Calculated properties

We ran DD-PBE0 on HSE06 geometries on Auᵢ in 4H-SiC (4H polytype, charge 0, spin 1/2, about C1 symmetry, nucleus: Si with 2 C at 1.79 to 1.83 Å, 1 Au at 2.15 Å and 2 Si at 2.45 to 2.49 Å, with the most spin) (remark: this charge is never the stable one; the isotropic part lacks core polarization) and found that its isotropic ²⁹Si hyperfine parameter A_iso is -404 MHz and its ²⁹Si anisotropic hyperfine parameter b (with A∥ = a + 2b) is -48.0 MHz.
We ran PBEsol on HSE06 geometries on the (S_{Si} + S_{Si}) complex in Si (charge +1, spin 1/2, about D3d symmetry, nucleus: Si with 4 Si at 2.35 to 2.36 Å, 3.86 Å from the atom with the most spin, mean of 6 alike) (remark: probably depends on the cell's size; sensitive to the k-mesh; the isotropic part lacks core polarization) and found that its isotropic ²⁹Si hyperfine parameter A_iso is -13.0 MHz and its ²⁹Si anisotropic hyperfine parameter b (with A∥ = a + 2b) is -0.29 MHz.
We ran r2SCAN on HSE06 geometries on interstitial Ag in beta-Si3N4 (space group P63/m) (charge -2, spin 1/2, about Cs symmetry, nucleus: Si with 4 N at 1.69 to 1.75 Å, 3.2 Å from the atom with the most spin, mean of 2 alike) (remark: this charge is never the stable one; the isotropic part lacks core polarization) and found that its isotropic ²⁹Si hyperfine parameter A_iso is -37.9 MHz and its ²⁹Si anisotropic hyperfine parameter b (with A∥ = a + 2b) is -2.14 MHz.
We ran r2SCAN on HSE06 geometries on Mnᵢ in zincblende Si₀.₅Ge₀.₅ (space group F4̄3m) (an ordered alloy, charge +2, spin 5/2, about Td symmetry, nucleus: Si with 4 Ge at 2.40 Å, 6.07 Å from the atom with the most spin, mean of 12 alike) (remark: the isotropic part lacks core polarization) and found that its isotropic ²⁹Si hyperfine parameter A_iso is -0.55 MHz and its ²⁹Si anisotropic hyperfine parameter b (with A∥ = a + 2b) is -0.23 MHz.